When cubic GaRh5S8 in F-43m is calculated with HSE06, the theoretical band gap is 0.35 eV. We ran r2SCAN+rVV10 on monoclinic CaAgZnCl5 in C2/c and found that its electron mass (along b) is 0.43 m_e, its electron mass (at 5° from the normal to the bc plane) is 0.44 m_e and its electron mass (at 5° from c) is 0.54 m_e. We ran r2SCAN on Ru-99 Mossbauer data on rhombohedral Ag6RuF12 in R-3 and found that its isomer shift against Ru metal (Ru) is -0.23 mm/s, its quadrupole coupling (Ru) is 0.45 mm/s, its field gradient Vzz (Ru) is 5.83 ×10²¹ V/m² and its field gradient's asymmetry (Ru) is 0.00. When tetragonal CaAu3Sn in P4/nmm is calculated with r2SCAN, the states at the Fermi level per eV per atom of its element (Ca 3d) is 0.45, the states at the Fermi level per eV per atom of its element (Au 5d) is 0.080, the states at the Fermi level per eV per atom of its element (Sn 5s) is 0.081 and the states at the Fermi level per eV per atom of its element (Sn 5p) is 0.39. We ran r2SCAN on rhombohedral SrGa2O(BO3)2 in R32 and found that its distance to the next valence band is 0.00 eV. When monoclinic TeSe2 in P2 is calculated with r2SCAN+rVV10, the gap slope with pressure is -138 meV/GPa, the theoretical gap slope with log volume is 2.25 eV, the theoretical least direct gap slope with log volume is 3.55 eV and the hydrostatic bulk modulus is 16.4 GPa. When KO2 in C2/c is calculated with r2SCAN, the net magnetic moment is 0.00 μB/atom. We ran r2SCAN on orthorhombic VPdPt in Cmcm and found that its shear modulus is 87.5 GPa, its Young's modulus is 230 GPa, its Poisson ratio is 0.31, its density is 13.4 g/cm³, its hydrostatic bulk modulus is 204 GPa and its universal anisotropy index is 0.31. When C6H8N10O10 in P-1 is calculated with HSE06, the theoretical least direct gap is 3.41 eV and the theoretical band gap with spin-orbit coupling is 3.40 eV. We ran r2SCAN + SOC on orthorhombic TaRhS4 in Pmn2_1 and found that its r2SCAN gap with the coupling is 0.53 eV. We ran r2SCAN on tetragonal Mg5In4Ga in P4/mmm and found that its volume is 21.9 Å³/atom. When YAuSb in P63/mmc is calculated with r2SCAN, the mean Bader basin volume (Y) is 16.4 Å³, the mean Bader basin volume (Au) is 25.6 Å³ and the mean Bader basin volume (Sb) is 31.8 Å³.